Task: estimate the HSE06 result for the Al_Si-O_C complex in 4H-silicon carbide (4H polytype, charge 0, spin 1/2, on the hexagonal site of C and the quasi-cubic site of Si, about C1 symmetry, nucleus: C with 4 Si at 1.87 to 1.89 Å, 4.6 Å from the atom with the most spin).
Answer: carbon-13 contact hyperfine coupling 19.6 MHz, dipolar ¹³C hyperfine coupling constant T (A∥ = a_iso + 2T) 1.57 MHz, Voronoi atomic spin population ρ 0.017 electrons, site-projected net spin of s character (PAW sphere) 0.003 electrons and Np↑ − Np↓ in the atom's PAW sphere 0.008 electrons